B2GP-PLYP-D3(BJ)//ωB97X-D3(BJ) gives the gas-phase dissociative electron attachment e⁻ + SiH3(NSi2H6) → SiH2(NSi2H6)⁻ + H (remark: not checked against measurements) a thermochemical onset at 0 K of 2.20 eV.
ωB97M-V//ωB97X-D3(BJ) predicts that the gas-phase dissociative ionization e⁻ + SnCl(NMe2) → SnCl + NMe2⁺ + 2 e⁻ (remark: not checked against measurements; a ground state's spin is unsure; the ion is taken intact, though it has a lower isomer) has a thermochemical onset at 0 K of 11.54 eV.
B2GP-PLYP-D3(BJ)//ωB97X-D3(BJ) predicts that the gas-phase dissociative electron attachment e⁻ + AcOtBu → (CH3)3COCO + CH3⁻ (parent molecule: tert-butyl acetate) (remark: not checked against measurements) has a thermochemical onset at 0 K of 3.87 eV.
ωB97M-V//ωB97X-D3(BJ) gives the gas-phase ion-pair formation e⁻ + GeMe3(vinyl) → GeMe2(vinyl)⁺ + CH3⁻ + e⁻ (remark: not checked against measurements) a thermochemical onset at 0 K of 9.51 eV.
r²SCAN-D4//ωB97X-D3(BJ) predicts that the gas-phase dissociative electron attachment e⁻ + In(hmds) → In⁻ + hmds (hmds: bis(trimethylsilyl)amido) (remark: not checked against measurements; an atom's spin-orbit lowering may be too small) has a thermochemical onset at 0 K of 2.90 eV.
PBE0-D3(BJ)//ωB97X-D3(BJ) gives the gas-phase dissociative electron attachment e⁻ + SiF3(hfac) → SiF2(hfac)⁻ + F (hfac: hexafluoroacetylacetonato) (remark: not checked against measurements) a thermochemical onset at 0 K of 2.10 eV.
r²SCAN-D4//ωB97X-D3(BJ) gives the dissociation of an isolated SnF4(CO) molecule into SnF3(CO) and F⁻ upon capture of a free electron (remark: not checked against measurements) a thermochemical onset at 0 K of 1.33 eV.
CCSD(T)//ωB97X-D3(BJ) gives the gas-phase dissociative electron attachment e⁻ + CoCl(NH2) → CoCl + NH2⁻ (remark: not checked against measurements; spin-contaminated) a thermochemical onset at 0 K of 2.89 eV.
PBE0-D3(BJ)//ωB97X-D3(BJ) predicts that the gas-phase EI fragmentation pathway WH2F + e⁻ → WHF + H⁺ + 2e⁻ (remark: not checked against measurements) has a thermochemical onset at 0 K of 16.58 eV.
CCSD(T)//ωB97X-D3(BJ) predicts that the gas-phase ion-pair formation e⁻ + Mo(O)H2 → Mo(O)H⁺ + H⁻ + e⁻ (remark: not checked against measurements; some of this molecule's thresholds have a large triples correction) has a thermochemical onset at 0 K of 10.08 eV.
PBE0-D3(BJ)//ωB97X-D3(BJ) gives the gas-phase DEA reaction RuOF4 + e⁻ → RuOF3⁻ + F (remark: not checked against measurements; a ground state's spin is unsure) a thermochemical onset at 0 K of -0.54 eV.
CCSD(T)//ωB97X-D3(BJ) predicts that the reaction AsO(OH)2(g) + e⁻ → AsO(OH)(g) + OH⁻(g) (remark: not checked against measurements) has a thermochemical onset at 0 K of -0.28 eV.
r²SCAN-D4//ωB97X-D3(BJ) gives the gas-phase ion-pair formation e⁻ + BH3 → BH2⁺ + H⁻ + e⁻ (remark: not checked against measurements) a thermochemical onset at 0 K of 12.15 eV.
r²SCAN-D4//ωB97X-D3(BJ) predicts that the gas-phase dissociative ionization e⁻ + V(NH2)2 → V(NH2)⁺ + NH2 + 2 e⁻ (remark: not checked against measurements) has a thermochemical onset at 0 K of 10.32 eV.
r²SCAN-D4//ωB97X-D3(BJ) predicts that the TiCl(NH2)⁺ + NH2 + 2e⁻ channel in electron ionization of gas-phase TiCl(NH2)2 (remark: not checked against measurements) has a thermochemical onset at 0 K of 11.11 eV.
B2GP-PLYP-D3(BJ)//ωB97X-D3(BJ) gives Si–Br bond scission on electron attachment to gas-phase SiBr giving Si⁻ and neutral Br (remark: not checked against measurements) a thermochemical onset at 0 K of 2.45 eV.